Simulation summary

Compound	System	Method	Remark	Result
gaseous Zn(dmae)2	name: bis(2-dimethylaminoethoxo)zinc	binary-encounter-Bethe (BEB) theory on Hartree-Fock orbitals with an ωB97M-V threshold	this method missed its lab check	maximum of the total ionization cross section σ_ion(E) for electron collisions 29.7 Å²
gaseous SiMe3(iPr)	name: isopropyltrimethylsilane	binary-encounter-Bethe (BEB) theory on G0W0 levels//ωB97X-D3(BJ)	this method missed its lab check	maximum of the total ionization cross section σ_ion(E) for electron collisions 22.4 Å²
gaseous SeEtCl	name: chloro(ethyl)selenium	binary-encounter-Bethe (BEB) theory on G0W0 levels//ωB97X-D3(BJ)	this method missed its lab check	maximum of the total ionization cross section σ_ion(E) for electron collisions 13.9 Å²
gaseous SbF4	name: antimony tetrafluoride	binary-encounter-Bethe (BEB) theory on G0W0 levels//ωB97X-D3(BJ)	this method missed its lab check	maximum of the total ionization cross section σ_ion(E) for electron collisions 8.05 Å²
gaseous GaCl2(NEt2)	name: dichloro(diethylamido)gallium	binary-encounter-Bethe (BEB) theory on Hartree-Fock orbitals with an ωB97M-V threshold	this method missed its lab check	maximum of the total ionization cross section σ_ion(E) for electron collisions 20.9 Å²
gaseous InMe(NH2)	name: amido(methyl)indium	binary-encounter-Bethe (BEB) theory on G0W0 levels//ωB97X-D3(BJ)	this method missed its lab check	maximum of the total ionization cross section σ_ion(E) for electron collisions 11.1 Å²
gaseous SiH3(NHMe)	name: (methylamino)silane	binary-encounter-Bethe (BEB) theory on Hartree-Fock orbitals with an ωB97M-V threshold	this method missed its lab check	maximum of the total ionization cross section σ_ion(E) for electron collisions 9.40 Å²
gaseous AlI3	name: aluminium triiodide	binary-encounter-Bethe (BEB) theory on Hartree-Fock orbitals with an ωB97M-V threshold	this method missed its lab check	maximum of the total ionization cross section σ_ion(E) for electron collisions 17.9 Å²
gaseous Fe(NO)	name: nitrosyliron	binary-encounter-Bethe (BEB) theory on G0W0 levels//ωB97X-D3(BJ)	not checked against measurements; a ground state's spin is unsure; spin-contaminated	maximum of the total ionization cross section σ_ion(E) for electron collisions 7.43 Å²; energy of the electron-impact ionisation cross-section maximum 88 eV
gaseous InF3(NHMe2)	name: (dimethylamine)trifluoroindium	binary-encounter-Bethe (BEB) theory on Hartree-Fock orbitals with an ωB97M-V threshold	this method missed its lab check	maximum of the total ionization cross section σ_ion(E) for electron collisions 13.1 Å²
gaseous SiH3(NHtBu)	name: (tert-butylamino)silane	binary-encounter-Bethe (BEB) theory on Hartree-Fock orbitals with an ωB97M-V threshold	this method missed its lab check	maximum of the total ionization cross section σ_ion(E) for electron collisions 16.8 Å²
gaseous W(PF3)3	name: tris(trifluorophosphine)tungsten	binary-encounter-Bethe (BEB) theory on G0W0 levels//ωB97X-D3(BJ)	not checked against measurements	maximum of the total ionization cross section σ_ion(E) for electron collisions 24.5 Å²; energy of the electron-impact ionisation cross-section maximum 96 eV
gaseous AsO(OH)2	name: dihydroxooxoarsenic	binary-encounter-Bethe (BEB) theory on Hartree-Fock orbitals with an ωB97M-V threshold	this method missed its lab check; its ionization threshold is unsure	maximum of the total ionization cross section σ_ion(E) for electron collisions 7.41 Å²
gaseous AlCpCl	name: chloro(cyclopentadienyl)aluminium	binary-encounter-Bethe (BEB) theory on G0W0 levels//ωB97X-D3(BJ)	this method missed its lab check	maximum of the total ionization cross section σ_ion(E) for electron collisions 18.5 Å²
gaseous CFBr2I	name: dibromofluoroiodomethane	binary-encounter-Bethe (BEB) theory on G0W0 levels//ωB97X-D3(BJ)	this method missed its lab check	maximum of the total ionization cross section σ_ion(E) for electron collisions 16.1 Å²
gaseous Mo(EtCp)2H2	name: bis(ethylcyclopentadienyl)dihydridomolybdenum	binary-encounter-Bethe (BEB) theory on G0W0 levels//ωB97X-D3(BJ)	not checked against measurements	maximum of the total ionization cross section σ_ion(E) for electron collisions 44.8 Å²; energy of the electron-impact ionisation cross-section maximum 68 eV